Simulation summary

* ScMg2NiAl2 in Cmcm, #63: DFT-PBE volume per atom 18.3 Å³/atom
* Lu3CuAu2In3 in P-62m, #189: DFT-r2SCAN volume per atom 21.0 Å³/atom